tricalcium divanadate (C2/m, monoclinic), Co dopant on a vanadium site (Co_{V}), substituted fraction x = 1/8 by r2SCAN => total spin moment m_s of the cell 4 μ_B, largest local magnetic moment (spin contribution) 2.354 μ_B
Co2Cu5 (101) surface (I4/mmm, tetragonal), 10.0-Å-thick slab by r2SCAN => electronic DOS in a window of about ±0.2 eV centered on the Fermi energy 0.457 states/eV per atom, spin polarisation in the vicinity of the Fermi level -33.65 %, largest local magnetic moment (spin contribution) 2.090 μ_B
Rb3KH4 (Pm-3m), neutral H vacancy (next to 6 Rb), 32-atom cell, from the pure elements by PBEsol => defect formation enthalpy ΔH_f 0.99 eV
Ti4Mo (100) surface (I4/m, tetragonal), 7.2-Å-thick slab by HISS (remark: doubtful: it includes the strain energy of another functional's geometry) => surface energy per unit area 2.68 J/m^2
CrIr2 (P-62m, hexagonal), neutral vacant Ir site (Va_{Ir}) (13-fold site), 27-atom supercell, Cr-rich conditions by r2SCAN+rVV10 => defect formation enthalpy ΔH_f 2.63 eV
Zr6PtPd (100) surface (I4/mmm, tetragonal), 11.7-Å-thick slab by HSE06 => work function 3.76 eV
La2Pd4GaAl3 (C222), K substituting for La, 1 in 6 by PBEsol => ΔE_sub 2.47 eV
Mg2Cd3Te5 (Imm2, orthorhombic) by TM (remark: doubtful: it includes the strain energy of another functional's geometry) => E_f -0.53 eV/atom
NbVGe2Sb2 (P4mm), Ti substituting for Nb, 1 in 4 by r2SCAN => electronic DOS in a window of about ±0.4 eV centered on the Fermi energy 0.314 states/eV per atom
LaZnSi (110) surface (I4_1md, tetragonal), 7.5-Å-thick slab by optB86b-vdW (remark: doubtful: it includes the strain energy of another functional's geometry) => surface energy per unit area 1.32 J/m^2
TaMo10 (C2/m, monoclinic) by rev-vdW-DF2 (remark: doubtful: it includes the strain energy of another functional's geometry) => E_f -0.05 eV/atom
In4Ga3Sb7 (Cm, monoclinic), Zn dopant on an In site (Zn_{In}) (site 1 of 4), substituted fraction x = 1/12 by PET-OMat-S (machine-learned potential) => ΔE_sub 0.17 eV
PdAu2Cu2Zn2 (001) surface (C2/m, monoclinic), 18.8-Å-thick slab by optB88-vdW (remark: doubtful: it includes the strain energy of another functional's geometry) => surface energy per unit area 1.56 J/m^2
Ti2RuCoSi2 (Pmn21), (100) surface, 7.6 Å film by r2SCAN => work function 4.43 eV
Ga7AlN6As2 (P3m1), Zn substituting for Ga (site 4 of 7), 1 in 21 by PBEsol => ΔE_sub -0.67 eV
Mg2FeGa3 (10-10) surface (P6_3/mmc, hexagonal), 9.0-Å-thick slab by HSE06 (remark: doubtful) => work function 3.84 eV